Q: What does transition-state theory on RPBE with PBEsol's prefactor give for a single Au adatom on Rh(111) under 3% of biaxial compression (remark: not checked against measurements; only a scale, as the barrier is under 3 kT)?
A: The hopping rate per path in the easiest direction at 250 °C is 1.3e+11 s⁻¹ and the hopping rate per path in the easiest direction at 400 °C is 2.1e+11 s⁻¹.